DFT results

PbSe [Cmcm] | r2SCAN+rVV10 (remark: elastically unstable) | elastic constant (C44): 13.4 GPa | elastic constant (C55): 60.4 GPa | elastic constant (C66): -0.6 GPa